Calculated properties

| Compound | Space group | Method | Result |
|---|---|---|---|
| RbAg2Cd2Cl7 | I4/mmm | r2SCAN+rVV10 | electrons per atom (filled shells, Cl 3p) 5.7; band centre from the valence band top (filled shells, Cl 3p) -3.21 eV |
| monoclinic Rb3TlCe2Se6 | C2/m, #12 | r2SCAN+rVV10 | electrons per atom (filled shells, Rb 4p) 6.0; band centre from the valence band top (filled shells, Rb 4p) -10.77 eV; electrons per atom (filled shells, Tl 6s) 1.9; band centre from the valence band top (filled shells, Tl 6s) -3.76 eV; electrons per atom (filled shells, Tl 6p) 1.1; electrons per atom (filled shells, Ce 5d) 2.1 |
| Ce4SnSe3 | I4/mmm | r2SCAN+rVV10 | electrons per atom (filled shells, Ce 5d) 2.0; electrons per atom (filled shells, Ce 4f) 1.2; band centre from the Fermi level (filled shells, Ce 4f) -0.55 eV; electrons per atom (filled shells, Sn 5s) 1.3; band centre from the Fermi level (filled shells, Sn 5s) -7.14 eV; electrons per atom (filled shells, Sn 5p) 2.9 |
| tetragonal Ni2CuAgN | P4/mmm, #123 | r²SCAN | electrons per atom (filled shells, Ni 3d) 8.8; band centre from the Fermi level (filled shells, Ni 3d) -1.70 eV; electrons per atom (filled shells, Cu 3d) 9.6; band centre from the Fermi level (filled shells, Cu 3d) -3.18 eV; electrons per atom (filled shells, Ag 4d) 9.9; band centre from the Fermi level (filled shells, Ag 4d) -4.98 eV |